Ir<sub>3</sub>Co (space group R-3m)
functional: DFT-LDA
electronic density of states near the Fermi level (within about 0.2 eV): 1.077 states/eV per atom
average Fermi velocity: 4.981 10⁵ m/s
spin polarization near the Fermi level: -8.68 %
largest on-site spin moment: 1.335 μ_B

L21 DyAu2In (110), 4.9-Å-thick slab
functional: HSE06 hybrid DFT
remark: doubtful
electronic density of states near the Fermi level (within about 0.2 eV): 0.427 states/eV per atom

TiMoSeTe<sub>3</sub> (space group C2/m), sheet, 2L
functional: DFT-LDA
electronic density of states near the Fermi level (within about 0.2 eV): 0.754 states/eV per atom

Ag<sub>4</sub>Cu (space group P4/mmm), (110) slab, thickness t = 8.1 Å
functional: DFT-LDA
remark: doubtful
electronic density of states near the Fermi level (within about 0.2 eV): 0.273 states/eV per atom

CaCo2Sn2 (space group I4/mmm), (101) surface, 3.9 Å film
functional: r2SCAN meta-GGA
electronic density of states near the Fermi level (within about 0.2 eV): 0.535 states/eV per atom
spin polarization near the Fermi level: 8.70 %
largest on-site spin moment: 1.773 μ_B

NiCu2Al2, (010) film, about 7 Å thick ({001} on the underlying tetragonal axes), with Sn for the outermost Al
functional: HSE06 hybrid DFT
remark: doubtful
electronic density of states near the Fermi level (within about 0.2 eV): 0.319 states/eV per atom

La4YGa5 (space group P4/mmm), (101) surface, 3.6 Å film
functional: DFT-LDA
electronic density of states near the Fermi level (within about 0.2 eV): 1.326 states/eV per atom

Ti2Nb2CN3 (space group C2/m)
functional: r2SCAN+SOC
electronic density of states near the Fermi level (within about 0.2 eV): 0.325 states/eV per atom

MgLaRhSi<sub>2</sub> (space group I-4m2), (100) slab, thickness t = 8.2 Å
functional: DFT (PBEsol)
electronic density of states near the Fermi level (within about 0.2 eV): 0.671 states/eV per atom

Mg<sub>4</sub>Au<sub>2</sub>In (space group R-3m), (10-11) slab, thickness t = 7.9 Å
functional: DFT (PBEsol)
remark: doubtful
electronic density of states near the Fermi level (within about 0.2 eV): 0.346 states/eV per atom

Hf<sub>5</sub>TaC<sub>6</sub>, (010) film, film thickness ~15 Å, {110}-oriented with respect to the parent cubic axes, B in place of the outermost C
functional: r2SCAN meta-GGA
electronic density of states near the Fermi level (within about 0.2 eV): 0.308 states/eV per atom

TiNb3CN3 (space group R3m), (11-20) surface, 7.7 Å film
functional: mTASK
electronic density of states near the Fermi level (within about 0.2 eV): 0.295 states/eV per atom